Computed values

* HfNi2Si2 (space group I4/mmm), +1% biaxial strain in the (100) plane: PET-MAD-S 1.6 (machine-learned potential) cell volume per atom 13.4 A^3/atom
* GaInS2 (space group P-6m2): PBE+D4 (remark: without LO-TO splitting) maximum zone-center phonon frequency (no LO-TO splitting) 359 1/cm
* Fe2Ni (space group P-3m1): DFT-r2SCAN formation enthalpy 0.02 eV per atom
* NiPtCoFe3 (space group P4mm): DFT-PBE DOS near EF (about ±0.2 eV) 0.999 states/eV per atom, spin polarization around the Fermi energy -68.88 %, maximum local spin moment 2.860 Bohr magnetons
* Ba2ZnBiSb (space group Ima2), +2.4% biaxial strain in the (100) plane: PET-OMat-S (machine-learned potential) cell volume per atom 39.3 A^3/atom
* perovskite-type Mn4C (space group Pm-3m): DFT-PBE (remark: doubtful) cell volume per atom 10.7 A^3/atom
* LaYO3 (space group P3m1), at 10 GPa: DFT-PBEsol calculated band gap 4.03 eV
* Co2MoHfSi2 (space group Pmc21), -0.75% biaxial strain in the (001) plane: PET-MAD-S 1.6 (machine-learned potential) cell volume per atom 13.1 A^3/atom
* rocksalt scandium monobismuthide (space group Fm-3m): RPBE elastic stiffness constant C44 19.53 GPa
* VTi3Si4 (space group Pmmm): DFT (LDA) (remark: doubtful: it includes the strain energy of another functional's geometry) formation enthalpy -0.56 eV per atom
* zirconium monosulfide (space group P-6m2), on the lattice of TiS: DFT-PBEsol average nearest-neighbor distance 2.449 Å, mean bond length between the Zr site and its 6 nearest neighbours 2.449 Å
* Sn2WCrS8, sheet, +3% biaxial strain in its plane: optB86b-vdW (remark: doubtful: the average over energy may be far from the value at the Fermi level itself, and can even change the other way) DOS near EF (about ±0.2 eV) 0.398 states/eV per atom